Calculated properties

AlBiO4 (Cmmm), (100) surface, 6.5 Å film / HISS+SOC (remark: doubtful: it includes the strain energy of another functional's geometry) / E_surf 1.96 J/m2
Hf4NbZn5 (P4/mmm), (101) surface, 6.5 Å film / r²SCAN / E_surf 2.06 J/m2
TiTe (Pnma), (010) face, 11.0 Å film / PET-MAD-S 1.6 (machine-learned potential) / E_surf 0.85 J/m2
ZnO (I4/m), (110) face, 5.8 Å film / r²SCAN / E_surf 0.59 J/m2
ordered Sc₀.₅In₀.₂₅Al₀.₂₅N (P4mm), (110) face, 4.5 Å film / PET-OMat-S (machine-learned potential) / E_surf 0.84 J/m2
Ga₂GeBi (I4̄2d), (110) face, 8.5 Å film / HSE (remark: doubtful: it includes the strain energy of another functional's geometry) / E_surf 0.39 J/m2
ordered Cd₀.₇₅Hg₀.₂₅S (Pmn2₁), (010) face, 14.3 Å film / HSE / E_surf 0.28 J/m2
Ag₂PdY₃ (P3̄m1), (112̄0) face, 10.0 Å film / MACE-MPA-0 (machine-learned potential) / E_surf 0.86 J/m2
OsSi₂ (Cmce), (001) face, 10.3 Å film / HSE (remark: doubtful: it includes the strain energy of another functional's geometry) / E_surf 2.38 J/m2
SnTe2 (P-3m1), (10-11) surface, 9.3 Å film / optB86b-vdW / E_surf 0.56 J/m2
UAs (Pm-3m), (110) surface, 14.6 Å film / MS1 (remark: doubtful: it includes the strain energy of another functional's geometry) / E_surf 1.02 J/m2
ZnRh₅ (P4/mmm), (101) face, 13.1 Å film / r²SCAN / E_surf 2.35 J/m2
Al₇Co₂Fe₂ (C2/m), (010) face, 3.7 Å film / r²SCAN (remark: doubtful) / E_surf 2.12 J/m2
Hg₂U (P6/mmm), (101̄0) face, 8.8 Å film / SevenNet-l3i5 (machine-learned potential) / E_surf 0.86 J/m2
GaSrSi (P6̄m2), (112̄0) face, 4.2 Å film / GGA-PBEsol / E_surf 0.98 J/m2
Cd₃BeS₄ (I4̄2m), (100) face, 11.2 Å film / HSEsol (remark: doubtful: it includes the strain energy of another functional's geometry) / E_surf 1.16 J/m2